## orthorhombic TiGe2 in Fddd, in the TiSi2 lattice
AM05 results
DOS within ~0.2 eV of E_F: 0.339 states/eV per atom

## tetragonal W2NbRu2Cu in P4mm, in the Ta2NbRu2Cu lattice
BEEF-vdW results
DOS within ~0.2 eV of E_F: 1.195 states/eV per atom

## NiSnGe in F-43m
optPBE-vdW results
DOS within ~0.2 eV of E_F: 0.419 states/eV per atom
mean magnitude of the group velocity on the Fermi surface: 7.885 10⁵ m/s
modulus of rigidity (Hill average): 22.89 GPa
polycrystalline Young's modulus (Hill): 63.07 GPa
C11: 131.3 GPa
C12: 62.99 GPa

## trigonal CuAs in P-3m1
rev-vdW-DF2 results
DOS within ~0.2 eV of E_F: 0.379 states/eV per atom
mean magnitude of the group velocity on the Fermi surface: 7.486 10⁵ m/s

## orthorhombic Mo in Cccm
DFT-HSE06 results
DOS within ~0.2 eV of E_F: 0.810 states/eV per atom

## tetragonal Mg2PdNi in P4/mmm
rMS-RPBEl results
DOS within ~0.2 eV of E_F: 0.350 states/eV per atom

## tetragonal CaLa2Ga3 in P4/mmm, +1.2% uniaxial deformation along [001]
DFT-r2SCAN results
DOS within ~0.2 eV of E_F: 0.700 states/eV per atom
ΔE vs. the undeformed cell: 0.658 meV per atom
σ (uniaxial, tension positive): 0.427 GPa

## tetragonal BaPtGaSn2 in I4mm
WC results
DOS within ~0.2 eV of E_F: 0.337 states/eV per atom

## tetragonal HfTiMnNi in P4mm
r²SCAN+SOC results
DOS within ~0.2 eV of E_F: 0.653 states/eV per atom

## rhombohedral PtCoO2 in R-3m
DFT-r2SCAN results
DOS within ~0.2 eV of E_F: 0.129 states/eV per atom

## GeSiCSn in P3m1, at 5 GPa
PBEsol+SOC results
DOS within ~0.2 eV of E_F: 0.062 states/eV per atom

## orthorhombic Ca2CuO3 in Immm, under uniaxial strain of -3% in the [100] direction, other dimensions fixed
optB88-vdW results
DOS within ~0.2 eV of E_F: 0.119 states/eV per atom